Calculated properties

1. the first intermediate in the aqueous cleavage of the Si-H bond of SiF3-H by water (helped by NH3), 3 further explicit waters, etchant at 1 mol/L, associative path; at this point: adduct: B3LYP-D4/C-PCM Si-H distance (bond to the leaving group) 1.473 Å, Si-O distance (new bond) 1.675 Å, angle between the new bond and the bond to the leaving group 125 degrees